Computed values

r²SCAN run on La4Ir3Ga (Pmm2) finished: unscreened intraband plasma energy = 3.13 eV, smallest eigenvalue of the unscreened plasma frequency tensor = 2.16 eV, ħω of the lowest plasmon = 11.67 eV, solar absorptance α_s (opaque) = 42 %, VLT (10 nm film) = 20 %, hyperbolic window width = 0.00 eV
r²SCAN run on Ga2NiMn (P4/mmm, no. 123) finished: unscreened intraband plasma energy = 5.75 eV, smallest eigenvalue of the unscreened plasma frequency tensor = 5.26 eV, ħω of the lowest plasmon = 16.59 eV, solar absorptance α_s (opaque) = 43 %, VLT (10 nm film) = 28 %, hyperbolic window width = 0.00 eV
r²SCAN run on ZnRu2Sc8 (Imm2, no. 44) finished: unscreened intraband plasma energy = 1.84 eV, smallest eigenvalue of the unscreened plasma frequency tensor = 1.17 eV, ħω of the lowest plasmon = 12.63 eV, solar absorptance α_s (opaque) = 47 %, VLT (10 nm film) = 22 %, hyperbolic window width = 0.00 eV
r²SCAN run on Bi2Zr2Hf3 (C2/m, no. 12) finished: unscreened intraband plasma energy = 2.53 eV, smallest eigenvalue of the unscreened plasma frequency tensor = 2.15 eV, ħω of the lowest plasmon = 17.48 eV, solar absorptance α_s (opaque) = 47 %, VLT (10 nm film) = 24 %, hyperbolic window width = 0.00 eV
r²SCAN run on PtY6P2S3 (C2/m, no. 12) finished: unscreened intraband plasma energy = 2.69 eV, smallest eigenvalue of the unscreened plasma frequency tensor = 2.02 eV, ħω of the lowest plasmon = 16.41 eV, −ε_1/ε_2 at 633 nm = 0.00, solar absorptance α_s (opaque) = 56 %, VLT (10 nm film) = 65 %
r²SCAN run on ZnPt2 (I4/mmm, no. 139) finished: unscreened intraband plasma energy = 7.62 eV, smallest eigenvalue of the unscreened plasma frequency tensor = 6.36 eV, ħω of the lowest plasmon = 21.81 eV, −ε_1/ε_2 at 633 nm = 0.50, solar absorptance α_s (opaque) = 31 %, VLT (10 nm film) = 27 %
r²SCAN run on La2Cu2Sn (Cmmm) finished: unscreened intraband plasma energy = 3.65 eV, smallest eigenvalue of the unscreened plasma frequency tensor = 2.96 eV, ħω of the lowest plasmon = 12.17 eV, solar absorptance α_s (opaque) = 42 %, VLT (10 nm film) = 28 %, hyperbolic window width = 0.00 eV
r²SCAN run on Hf4GaC2Se (P-6m2) finished: unscreened intraband plasma energy = 3.43 eV, smallest eigenvalue of the unscreened plasma frequency tensor = 2.33 eV, ħω of the lowest plasmon = 20.07 eV, solar absorptance α_s (opaque) = 49 %, VLT (10 nm film) = 30 %, hyperbolic window width = 0.00 eV